- Si at the Σ9 (114)[1-10] symmetric tilt grain boundary in bcc Mo, one solute atom per 0.84 nm²: r2SCAN (remark: not checked against measurements) solute segregation energy at the fracture surface, lowest-energy site of both surfaces, relative to a substitutional site in bulk Mo (negative means attraction to the surface) -1.79 eV